At the PBEsol on r²SCAN geometries level, an extra Ga atom in amorphous TaC (relaxed from the largest voids, mean over sites) (remark: the same calculation in r2SCAN missed its lab check; a learned potential made the glass; the glass settled further at some sites; a lower path may be missing; other atoms move most in some hops; single hops understate the barrier to diffusion) shows a barrier of the easiest single hop of 1.94 eV.
According to RPBE on r²SCAN geometries, an added Li atom in a-W4N (starting positions at the largest voids, after relaxation, mean over sites) (remark: the same calculation in r2SCAN missed its lab check; a learned potential made the glass; some hops don't start from their lowest state; single hops understate the barrier to diffusion) has a barrier of the easiest single hop of 1.37 eV and a solution energy at the easiest hop's saddle (against bulk Li) of 1.61 eV.
At the RPBE on r²SCAN geometries level, an added Y atom in a-Ni60Nb40 (starting positions at the largest voids, after relaxation, mean over sites) (remark: the same calculation in r2SCAN missed its lab check; a learned potential made the glass; single hops understate the barrier to diffusion) shows a barrier of the easiest single hop of 1.76 eV.
According to r²SCAN, an added Hf atom in a-Ti38B25N37 (starting positions at the largest voids, after relaxation, mean over sites) (remark: this method missed its lab check; a learned potential made the glass; some hops don't start from their lowest state; single hops understate the barrier to diffusion) has a barrier of the easiest single hop of 1.90 eV and a solution energy at the easiest hop's saddle (against bulk Hf) of 0.63 eV.
At the RPBE on r²SCAN geometries level, an added Hf atom in a-Ta39Al14N47 (starting positions at the largest voids, after relaxation, mean over sites) (remark: the same calculation in r2SCAN missed its lab check; a learned potential made the glass; single hops understate the barrier to diffusion) shows a barrier of the easiest single hop of 2.00 eV and a solution energy at the easiest hop's saddle (against bulk Hf) of 2.18 eV.
According to r²SCAN, an extra Pt atom in amorphous Ta40W35Si25 (relaxed from the largest voids, mean over sites) (remark: this method missed its lab check; a learned potential made the glass; the glass settled further at some sites; single hops understate the barrier to diffusion) has a barrier of the easiest single hop of 1.38 eV and a solution energy at the easiest hop's saddle (against bulk Pt) of 1.00 eV.
According to RPBE on r²SCAN geometries, an added Na atom in a-Pd80Si20 (starting positions at the largest voids, after relaxation, mean over sites) (remark: the same calculation in r2SCAN missed its lab check; a learned potential made the glass; single hops understate the barrier to diffusion) has a barrier of the easiest single hop of 0.86 eV.
According to r²SCAN, an added Be atom in a-Zr41Si11N48 (starting positions at the largest voids, after relaxation, mean over sites) (remark: this method missed its lab check; a learned potential made the glass; the glass settled further at some sites; single hops understate the barrier to diffusion) has a barrier of the easiest single hop of 1.18 eV and a solution energy at the easiest hop's saddle (against bulk Be) of 0.97 eV.
According to RPBE on r²SCAN geometries, an added Ta atom in a-ZrB2 (starting positions at the largest voids, after relaxation, mean over sites) (remark: the same calculation in r2SCAN missed its lab check; a learned potential made the glass; other atoms move most in some hops; single hops understate the barrier to diffusion) has a barrier of the easiest single hop of 2.55 eV and a solution energy at the easiest hop's saddle (against bulk Ta) of 2.93 eV.
According to PBEsol on r²SCAN geometries, an added Hf atom in a-Pd80Si20 (starting positions at the largest voids, after relaxation, mean over sites) (remark: the same calculation in r2SCAN missed its lab check; a learned potential made the glass; other atoms move most in some hops; single hops understate the barrier to diffusion) has a barrier of the easiest single hop of 1.23 eV.
At the PBEsol on r²SCAN geometries level, an added Sn atom in a-Ir45Ta55 (starting positions at the largest voids, after relaxation, mean over sites) (remark: the same calculation in r2SCAN missed its lab check; a learned potential made the glass; other atoms move most in some hops; single hops understate the barrier to diffusion) shows a barrier of the easiest single hop of 1.52 eV.
According to RPBE on r²SCAN geometries, an extra Li atom in amorphous W64B20N16 (relaxed from the largest voids, mean over sites) (remark: the same calculation in r2SCAN missed its lab check; a learned potential made the glass; the glass settled further at some sites; single hops understate the barrier to diffusion) has a barrier of the easiest single hop of 2.01 eV and a solution energy at the easiest hop's saddle (against bulk Li) of 1.78 eV.
At the PBEsol on r²SCAN geometries level, an added K atom in a-TiB2 (starting positions at the largest voids, after relaxation, mean over sites) (remark: the same calculation in r2SCAN missed its lab check; a learned potential made the glass; single hops understate the barrier to diffusion) shows a barrier of the easiest single hop of 3.79 eV and a solution energy at the easiest hop's saddle (against bulk K) of 7.76 eV.
According to RPBE on r²SCAN geometries, an added Si atom in a-Ru72B28 (starting positions at the largest voids, after relaxation, mean over sites) (remark: the same calculation in r2SCAN missed its lab check; a learned potential made the glass; single hops understate the barrier to diffusion) has a barrier of the easiest single hop of 1.12 eV.
According to PBEsol on r²SCAN geometries, an added Au atom in a-W39Si23N38 (starting positions at the largest voids, after relaxation, mean over sites) (remark: the same calculation in r2SCAN missed its lab check; a learned potential made the glass; the glass settled further at some sites; single hops understate the barrier to diffusion) has a barrier of the easiest single hop of 2.29 eV and a solution energy at the easiest hop's saddle (against bulk Au) of 2.58 eV.
At the PBEsol on r²SCAN geometries level, an extra Au atom in amorphous ZrB2 (relaxed from the largest voids, mean over sites) (remark: the same calculation in r2SCAN missed its lab check; a learned potential made the glass; some hops end in hardly any well; single hops understate the barrier to diffusion) shows a barrier of the easiest single hop of 2.30 eV and a solution energy at the easiest hop's saddle (against bulk Au) of 3.01 eV.
At the r²SCAN level, an extra Pd atom in amorphous Ni55W45 (relaxed from the largest voids, mean over sites) (remark: this method missed its lab check; a learned potential made the glass; other atoms move most in some hops; single hops understate the barrier to diffusion) shows a barrier of the easiest single hop of 2.29 eV.
According to PBEsol on r²SCAN geometries, an extra Li atom in amorphous Ni55W45 (relaxed from the largest voids, mean over sites) (remark: the same calculation in r2SCAN missed its lab check; a learned potential made the glass; other atoms move most in some hops; some hops end in hardly any well; single hops understate the barrier to diffusion) has a barrier of the easiest single hop of 1.68 eV.
At the RPBE on r²SCAN geometries level, an added Mg atom in a-Ru50Zr50 (starting positions at the largest voids, after relaxation, mean over sites) (remark: the same calculation in r2SCAN missed its lab check; a learned potential made the glass; some hops end in hardly any well; single hops understate the barrier to diffusion) shows a barrier of the easiest single hop of 1.18 eV.
According to RPBE on r²SCAN geometries, an added Ti atom in a-Ni55W45 (starting positions at the largest voids, after relaxation, mean over sites) (remark: the same calculation in r2SCAN missed its lab check; a learned potential made the glass; single hops understate the barrier to diffusion) has a barrier of the easiest single hop of 2.48 eV.
According to r²SCAN, an extra K atom in amorphous W50Si20N30 (relaxed from the largest voids, mean over sites) (remark: this method missed its lab check; a learned potential made the glass; other atoms move most in some hops; single hops understate the barrier to diffusion) has a barrier of the easiest single hop of 2.52 eV and a solution energy at the easiest hop's saddle (against bulk K) of 5.35 eV.
According to RPBE on r²SCAN geometries, an added La atom in a-Ti47N33O20 (starting positions at the largest voids, after relaxation, mean over sites) (remark: the same calculation in r2SCAN missed its lab check; a learned potential made the glass; other atoms move most in some hops; the glass settled further at some sites; single hops understate the barrier to diffusion) has a barrier of the easiest single hop of 1.62 eV and a solution energy at the easiest hop's saddle (against bulk La) of 0.96 eV.